First-principles data

Compound & Space group & System & Method & Remark & Result \\
\hline
rhombohedral ordered Cd₀.₇₅Zn₀.₂₅Se & R3m & pressure: 1 GPa & HSE06 & - & cell volume per atom 27 Å³/atom \\
Ca2Ta2O7 & Fd-3m & at 5 GPa & LDA & - & calculated lowest direct bandgap 2.388 eV \\
TaMo2 & Fd-3m & - & HSE06 & - & isotropic Poisson ratio (VRH) 0.380; speed of sound (longitudinal, polycrystalline) 5.312 km s⁻¹; polycrystalline transverse sound velocity 2.336 km s⁻¹; Θ_D (elastic) 306.7 K \\
cubic NaCaAlH₆ & F4̄3m & - & r2SCAN & - & density 1.754 g/cm^3; mean distance to the closest neighbouring atom 1.901 angstrom; a-axis lattice constant 7.139 angstrom; average Ca-site bond length (12 nearest neighbors) 2.525 angstrom \\
Mg3ZnTe4 & P-43m & +4.5% biaxial strain in the (111) plane, other dimensions held & r2SCAN & without LO-TO splitting & highest-frequency Γ mode without LO–TO splitting 250 cm⁻¹ \\
orthorhombic ordered CdS₀.₈Se₀.₂ & Imm2 & - & HSE06 & - & calculated lowest direct bandgap 1.861 eV \\
BeGaAlSe4 & I-4 & +0.8% biaxial strain in the (001) plane & B3LYP+SOC & - & cell volume per atom 24 Å³/atom \\
orthorhombic Sr₂CdO₃ & Immm & - & evGW0@r²SCAN & - & calculated band-gap energy 3.4 eV \\
SnGe4 & R3m & - & SOGGA & - & calculated band-gap energy 0.0 eV \\
rhombohedral ordered MgMnS₁.₅Se₀.₅ & R3m & - & PET-OMat-S (machine-learned potential) & not the ground state & formation energy from the elements -0.9 eV/atom \\
tetragonal CaTiN₂ & P4/nmm & - & DSH & - & calculated band-gap energy 2.5 eV \\
orthorhombic Nb₂Au₃ & Immm & - & LDA & - & calculated band-gap energy 0.0 eV \\
orthorhombic ordered In₀.₈Al₀.₂P₀.₈As₀.₂ & Imm2 & (010) biaxial strain, ε = +1.5% & PBEsol+D3(BJ) & - & calculated band-gap energy 0.7 eV \\
InAl4P4Sb & R3m & +3% uniaxial strain along [11-20] & r2SCAN & - & calculated lowest direct bandgap 0.909 eV \\
Li2CaMgBr6 & R3 & - & PET-MAD-S 1.6+D3(BJ) (machine-learned potential) & - & cell volume per atom 25 Å³/atom \\
orthorhombic Ba₃SrBi₂O & Immm & - & MACE-MPA-0 (machine-learned potential) & - & Θ_D (elastic) 179.6 K \\
In4AsBi3 & P-43m & - & PBEsol & - & bulk modulus B_0 39 GPa \\
YRu2P2 & I4/mmm & - & HSE06 & - & mean density of states in a window of roughly ±0.2 eV centred on E_F 0.285 states/eV per atom \\
orthorhombic Co₂ZrSi₂ & Fmmm & - & r2SCAN & - & mean density of states in a window of roughly ±0.4 eV centred on E_F 0.493 states/eV per atom \\
cubic MgZrF₆ & - & - & PBEsol & - & cell volume per atom 16 Å³/atom \\
monoclinic SnWS₄ & P2/m & - & optB88-vdW & - & cell volume per atom 22 Å³/atom \\
monoclinic HgPtCl₆ & C2/m & under uniaxial strain of -3% in the [001] direction & HSE06+D3 & - & cell volume per atom 25 Å³/atom \\
tetragonal SrLa₂YRu & P4/mmm & - & r2SCAN & - & cell volume per atom 36 Å³/atom \\
tetragonal Cd₂SiTe₄ & I4̄2m & - & GAM & - & reciprocal of the direction-averaged inverse hole effective mass 0.564 m0; Hill-averaged shear modulus G_H 11.06 GPa; Hill Young's modulus E_H 28.24 GPa; elastic stiffness coefficient c11 32.40 GPa; elastic stiffness coefficient c12 11.61 GPa \\